Simulation summary

## Si5C3Ge2 (space group I-4m2, No. 119), (001) in-plane biaxial strain of -0.8%
r²SCAN results
remark: doubtful
energy relative to the unstrained cell: 0.834 meV/atom

## Mg6IrRh2Cu3 (space group C2/m, No. 12), external pressure of 12 GPa
PET-OMAD-S (machine-learned potential) results
remark: without LO-TO splitting
top optical phonon: 400 cm-1

## Ga3AlPAs3 (space group Pmm2, No. 25), under uniaxial strain of -0.75% in the [010] direction
PBEsol results
energy relative to the unstrained cell: 0.457 meV/atom
uniaxial stress, positive in tension: -0.889 GPa

## Sc4Al2CN (space group P-3m1, No. 164)
PBEsol results
energy of formation: -0.84 eV/atom

## MgZnGeSe2S2 (space group C2, No. 5)
r²SCAN results
bulk modulus: 41 GPa

## YTaN2O (space group Fmm2, No. 42)
r²SCAN results
volume: 12.4 Å³/atom

## ScPt2Sn (space group I4/mmm, No. 139)
rev-vdW-DF2 results
remark: without LO-TO splitting
top optical phonon: 205 cm-1

## Li3ScAs2 (space group P-3m1)
HSE06 results
energy of formation: -1.06 eV/atom

## CuNb2S5O (space group P1, No. 1), under uniaxial strain of +4.5% in the [010] direction
r2SCAN-L results
theoretical band gap: 0.00 eV

## Si3Te4 (space group R-3m, No. 166)
PET-OMat-S (machine-learned potential) results
remark: doubtful: it includes the strain energy of another functional's geometry
energy of formation: 0.10 eV/atom

## C4Te6 (space group P21/c, No. 14)
DSH results
theoretical band gap: 1.04 eV

## InAl2N3 (space group P3m1), -2% uniaxial strain along [0001]
WC results
energy relative to the unstrained cell: 5.304 meV/atom
uniaxial stress, positive in tension: -6.802 GPa